Zn₂CoTa₂O₈ [C2/c, #15] / r2SCAN+U / NV (300 K): 1.5e+20 cm⁻³ / E(VB) − E(VB−1) in the spin channel of the valence-band maximum: 0.10 eV / ΔE to VB top of opposite spin: 0.31 eV